Computed values

compound & space group & method & remark & highest Γ-point phonon frequency [cm⁻¹] \\
\hline
cubic Hf3N4 & No. 220 & MACE-MPA-0 (machine-learned potential) & without LO-TO splitting & 643 \\
Y4InN5 & No. 166 & MACE-MPA-0 (machine-learned potential) & without LO-TO splitting & 536 \\
Ni3CuIn2 & P-6m2 & MACE-MPA-0 (machine-learned potential) & without LO-TO splitting & 224 \\
AgIn4 & No. 68 & GGA-PBE & without LO-TO splitting & 136 \\